Calculated properties

crystal & system & method & remark & result \\
\hline
*SiHOC(CF$_3$)(CHC(CF$_3$)(O)) dissociation to *hfac + *SiH on Ru(0001) & hfac: hexafluoroacetylacetonate & rev-vdW-DF2 & not checked against measurements & reaction energy E$_{rxn}$, non-interacting separate adsorbates -0.12 eV \\
the reaction HCHO* → HCO* + H* on Si-terminated Mo3Si(110) & - & optB88-vdW//rev-vdW-DF2 & not checked against measurements & reaction energy E$_{rxn}$, non-interacting separate adsorbates 0.45 eV \\
CH$_3$C(CH)NH$_2$* dissociation to CH$_3$C(C)NH$_2$* + H* at the (111) surface of rhodium & - & rev-vdW-DF2 & not checked against measurements & reaction energy E$_{rxn}$, non-interacting separate adsorbates -0.17 eV \\
the reaction SiH2Br* → SiH2* + Br* on Si-terminated tetragonal MoSi2(112) & - & RPBE//rev-vdW-DF2 & not checked against measurements & reaction energy E$_{rxn}$, non-interacting separate adsorbates -0.37 eV \\
adsorbate-free Ge(001)-(2×1) & reaction SiH3CH3(g) → SiH2CH3* + H* (dissociative adsorption; SiH2CH3 goes to the Ge atom and H to the B atom) at the two atoms of one dimer (bare Ge and bare B), 2.56 nm² slab cell & rev-vdW-DF2//r2SCAN+rVV10 & not checked against measurements & reaction energy ΔE, separated reactants → product -1.51 eV \\
methyl-functionalized amorphous SiO$_2$ (model of SiOCH) with 2.8 Si-CH$_3$/nm² and 1.4 OH/nm² & reaction O-H* + Ru(acac)2(CO)2 → O-Ru(acac)(CO)2* + Hacac (Ru(acac)2(CO)2 = bis(acetylacetonato)dicarbonylruthenium) at a full inhibitor layer of (dimethylamino)trimethylsilane (bound by SiMe3(NMe2) + H* → SiC3H9* + C2H7N; 0.7 per nm²), lateral cell area: 1.45 nm² & rev-vdW-DF2//r2SCAN+rVV10 & not checked against measurements; one patch of a glass that a learned potential made; the slab may have a lower form & reaction energy with the products still adsorbed, referenced to the separated reactants 0.43 eV; reaction energy from the separated reactants to the separated products 1.57 eV \\
bare W(110) & reaction C5H13O2Si* + H2O → C5H14O2Si + OH* at a full inhibitor layer of trimethoxy(propyl)silane (bound by Si(nPr)(OMe)3 → SiC5H13O2* + CH2O* + ½ H2; 2.0 per nm²), 1.48 nm² cell & r2SCAN+rVV10 & this method missed its lab check on layers' densities and losses; the reference surface relaxed to a lower form & reaction energy from the separated reactants to the separated products 0.90 eV \\
β-Si$_3$N$_4$(0001) terminated with 6.0 NH$_2$/nm² and 6.0 NH/nm² & etch step (*N)2(*NH)SiF + CH2F2(g) → (*N)2SiF2 + *NH(CH2F) (CH2F2 breaking the Si-N back bond (to *NH)), lateral cell area of 1.50 nm² & r2SCAN+rVV10 & not checked against measurements; other bonds change too & ΔE$_{rxn}$ (separated reactants → product) 1.69 eV; lowest reaction energy found among the sites, separated reactants to product 1.83 eV \\
otherwise H-covered Si(110) & reaction Ge2H6(g) → GeH3* + GeH3* (dissociative adsorption) at two bonded surface atoms (bare Ge and bare Ge), 1.25 nm² cell & rev-vdW-DF2//r2SCAN+rVV10 & not checked against measurements; other bonds change too; the product isn't quite the equation's & reaction energy ΔE, separated reactants → product -0.41 eV \\
CH$_3$CCCCH$_3$* → CH$_3$CCCCH$_2$* + H* on Co/Si-terminated CoSi$_2$(110) & - & RPBE//rev-vdW-DF2 & not checked against measurements & reaction energy E$_{rxn}$, non-interacting separate adsorbates 0.29 eV \\
a-C:H with 36 at.% H (modeled as C$_{96}$H$_{54}$) & reaction C=C + HF → C(F)-CH of one molecule with one C=C bond, at one 1.35 Å bond picked for a low transition state, with the attacked C bonded to 3 C, and the double bond's other C to 3 C at angles of 109° and 115° to the bond & rev-vdW-DF2 on r2SCAN+rVV10 geometries & the same calculation in r2SCAN+rVV10 missed its lab check on reaction energies; the glass is a bond-switching model & energy change on reaction, starting from the free gas and the gas-free glass (negative when favoured) 0.02 eV \\
formation of CH* and an adsorbed oxygen atom from HCO* on silicon-terminated C49-type TiSi$_2$(021) (Miller indices for a < c < b) & - & RPBE//rev-vdW-DF2 & not checked against measurements & reaction energy E$_{rxn}$, non-interacting separate adsorbates -1.72 eV \\
PFO* dissociation to PO* + F* at the (111) surface of iridium & - & optB88-vdW//rev-vdW-DF2 & not checked against measurements & reaction energy E$_{rxn}$, non-interacting separate adsorbates 0.59 eV \\
bare copper(111) & reaction AlMe2(OiPr) → AlMe(OiPr)* + Me* (AlMe2(OiPr) = isopropoxodimethylaluminium) at a full inhibitor layer of acetic acid (bound by AcOH → C2H3O2* + ½ H2; 6.7 per nm²), less one molecule per cell,, lateral cell area: 1.48 nm² & rev-vdW-DF2//r2SCAN+rVV10 & not checked against measurements; the inhibitors move aside, over an unknown barrier & reaction energy with the products still adsorbed, referenced to the separated reactants -1.79 eV \\
hydroxylated m-ZrO$_2$(-111) slab carrying 4.5 bridging OH per nm² & reaction OH* + BuSH → SBu* + H2O (BuSH = butanethiol), lateral cell area: 1.33 nm² & optB88-vdW//r2SCAN+rVV10 & not checked against measurements & reaction energy with the products still adsorbed, referenced to the separated reactants -1.24 eV; reaction energy from the separated reactants to the separated products -0.18 eV; byproduct desorption energy, E$_{des}$ 1.06 eV \\
decomposition of adsorbed star-like C4 to adsorbed CCC and an adsorbed C atom over Mo(110) & star-C4: three bare carbon atoms around a fourth & r2SCAN+rVV10//rev-vdW-DF2 & not checked against measurements & reaction energy E$_{rxn}$, non-interacting separate adsorbates -1.75 eV \\
a-Si$_2$N$_2$O with mixed termination (1.7 NH$_2$ + 3.4 OH + 3.4 NH per nm²) & reaction O-H* + RuO4 → O-RuO3(OH)*, lateral cell area: 1.18 nm² & HSE06-D3(BJ)//r2SCAN+rVV10 & not checked against measurements; its edge-sharing tetrahedra may be unusually reactive; its electronic state is in doubt; one patch of a glass that a learned potential made; the slab has a lower form & reaction energy with the products still adsorbed, referenced to the separated reactants 0.30 eV \\
the reaction Ir(EtCp)(cod)* → Ir(EtCp)* + cod* on Si-terminated IrSi(011) (axes b < a < c) & cod: 1,5-cyclooctadiene & rev-vdW-DF2 & this method puts whole depositions too far uphill & reaction energy E$_{rxn}$, non-interacting separate adsorbates -2.05 eV \\
the reaction acac* → CH3CCHC(CH3)O* + O* on Al/Sc-terminated Al3Sc(111) & acac: acetylacetonate & r2SCAN+rVV10//rev-vdW-DF2 & not checked against measurements & reaction energy E$_{rxn}$, non-interacting separate adsorbates -1.82 eV \\
Si$_3$H$_8$* dissociation to SiH$_3$SiHSiH$_3$* + H* on Si-terminated PtSi(011) (cell axes ordered b < a < c) & - & RPBE//rev-vdW-DF2 & not checked against measurements & reaction energy E$_{rxn}$, non-interacting separate adsorbates -1.44 eV \\
the reaction RhF6* + SiCl3* → RhF5* + SiCl3F* on Si-terminated MnP-type RhSi(011) (axes b < a < c) & - & RPBE//rev-vdW-DF2 & this method puts whole depositions too far uphill & reaction energy E$_{rxn}$, non-interacting separate adsorbates -1.66 eV \\
the reaction CH3N(CH3)CHCH(CH3)O* → CH3CHCHN(CH3)CH3* + O* on Ni/Si-terminated NiSi(111) & - & r2SCAN+rVV10//rev-vdW-DF2 & not checked against measurements & reaction energy E$_{rxn}$, non-interacting separate adsorbates -1.15 eV \\
the reaction Al(C2H5)3* + TaF5* → Al(C2H5)3F* + TaF4* on Al-terminated Al3Ta(110) & - & optB88-vdW//rev-vdW-DF2 & this method puts whole depositions too far uphill & reaction energy E$_{rxn}$, non-interacting separate adsorbates -0.36 eV \\
reaction Ti(cyclo[CCHCHCHCH])(CH3)2(Cp)* → Ti(CH3)2(Cp)* + cyclo[CCHCHCHCH]* on Al-terminated Al3Ti(110) & - & r2SCAN+rVV10//rev-vdW-DF2 & this method puts whole depositions too far uphill; may include the slab's own magnetism & reaction energy E$_{rxn}$, non-interacting separate adsorbates -0.02 eV \\